Computed values

ZnTe (F-43m, #216) by HSE06 → HSE06 conduction-band complexity factor 0.9, HSE06 electron effective mass along the lightest direction 0.12 m0, HSE06 electron effective mass along the heaviest direction 0.12 m0, HSE06 minimum direct CB1–CB2 splitting near the CBM 2.89 eV, assured HSE06 conduction-band complexity factor 0.9, assured electron density-of-states effective mass (HSE06) 0.12 m0
Tl2SnP2S6 (P-3m1) by HSE06 → HSE06 conduction-band complexity factor 1, HSE06 electron effective mass along the lightest direction 0.27 m0, HSE06 electron effective mass along the heaviest direction 0.38 m0, HSE06 minimum direct CB1–CB2 splitting near the CBM 1.46 eV, assured HSE06 conduction-band complexity factor 1, assured electron density-of-states effective mass (HSE06) 0.29 m0